According to DFT (r2SCAN), the 197Au Mössbauer resonance in La₂Cu₄AuGe₃ in #115 has a quadrupole splitting ΔE_Q of Au of 2.47 mm/s, a V_zz at the Au nucleus of 23.3 ×10²¹ V/m² and an EFG asymmetry parameter η at the Au site of 0.00.
According to DFT (r2SCAN), the 193Ir Mössbauer resonance in Ti₆IrCu in #139 has a quadrupole splitting ΔE_Q of Ir of -2.46 mm/s, a V_zz at the Ir nucleus of -15.9 ×10²¹ V/m² and an EFG asymmetry parameter η at the Ir site of 0.00.
At the DFT (r2SCAN) level, the 193Ir Mössbauer resonance in CrRhIr in #107 shows a quadrupole splitting ΔE_Q of Ir of 0.84 mm/s, a V_zz at the Ir nucleus of 5.30 ×10²¹ V/m² and an EFG asymmetry parameter η at the Ir site of 0.42.
At the DFT (r2SCAN) level, the 197Au Mössbauer spectrum of Mg4AuIn2 in I4/mmm shows a quadrupole splitting ΔE_Q of Au of 1.54 mm/s, a V_zz at the Au nucleus of 14.5 ×10²¹ V/m² and an EFG asymmetry parameter η at the Au site of 0.00.